YAu$_{3}$ (#59) by HISS → mean density of states in a window of roughly ±0.4 eV centred on E$_{F}$ 0.289 states/eV per atom
Ba$_{5}$Al$_{6}$ (#187), Ca at the Ba position (Ca$_\text{Ba}$) (16-fold site), 1 out of 15 by r²SCAN+SOC → mean density of states in a window of roughly ±0.4 eV centred on E$_{F}$ 0.638 states/eV per atom
A15 Ta$_{3}$Au, Pd at the Ta position (Pd$_\text{Ta}$), 1 out of 24 by r²SCAN+SOC → mean density of states in a window of roughly ±0.4 eV centred on E$_{F}$ 0.911 states/eV per atom
Pd$_{2}$CuSn (#123), Pb at the Sn position (Pb$_\text{Sn}$), Pb doping level: 12.5% by HSE06 hybrid DFT → mean density of states in a window of roughly ±0.4 eV centred on E$_{F}$ 0.320 states/eV per atom
Ti$_{5}$Se$_{4}$ (#87), La at the Ti position (La$_\text{Ti}$) (7-fold site), La doping level: 20% by HSE06 hybrid DFT → mean density of states in a window of roughly ±0.4 eV centred on E$_{F}$ 0.646 states/eV per atom
Ca4FeNi2C5 (C2/m) by MGGAC (remark: not the ground state) → mean density of states in a window of roughly ±0.4 eV centred on E$_{F}$ 0.275 states/eV per atom, degree of spin polarisation around E$_{F}$ -23.51 %, maximum local spin moment 2.647 Bohr magnetons
ordered Mg$_{0.75}$Zn$_{0.25}$La (#123), neutral La vacancy defect (Vac$_\text{La}$) (14-fold site), 32 atoms per supercell by r2SCAN meta-GGA → mean density of states in a window of roughly ±0.4 eV centred on E$_{F}$ 1.002 states/eV per atom
VCr4Al (F-43m) by r2SCAN meta-GGA → mean density of states in a window of roughly ±0.4 eV centred on E$_{F}$ 0.539 states/eV per atom
Nb4InC2P (P-6m2), S substituting for P, 1 in 4 by GGA-PBEsol → mean density of states in a window of roughly ±0.4 eV centred on E$_{F}$ 0.407 states/eV per atom
LaPdZn (P31m), Y substituting for La, 1 in 9 by HISS → mean density of states in a window of roughly ±0.4 eV centred on E$_{F}$ 0.553 states/eV per atom
ordered PdNiSn$_{0.75}$Ge$_{0.25}$ (#8) by HSE06 hybrid DFT (remark: doubtful: it relaxed to a cell whose proportions differ from the given one's by over 8%) → mean density of states in a window of roughly ±0.4 eV centred on E$_{F}$ 0.218 states/eV per atom, mixing enthalpy with respect to P21/m PdNiSn and P21/m PdNiGe 17.71 meV per atom
MnFe4B2P (Fmmm), Ni substituting for Mn, 1 in 4 by r2SCAN meta-GGA → mean density of states in a window of roughly ±0.4 eV centred on E$_{F}$ 0.549 states/eV per atom, degree of spin polarisation around E$_{F}$ -27.78 %, total spin moment m$_{s}$ of the cell 41.1 Bohr magnetons, maximum local spin moment 2.760 Bohr magnetons